r²SCAN+rVV10 gives WF6 adsorbed on fluorinated monoclinic HfO2(001), with 7.6 bridging F per nm² (coverage 0.95 per nm², intact) (remark: one of several forms of this termination; the surface is metastable, as it has a lower form) a shortest bond from adsorbate F to surface Hf of 2.19 Å, a shortest bond from adsorbate W to surface O of 1.88 Å and a largest change in W-F bond length on adsorption of 0.287 Å.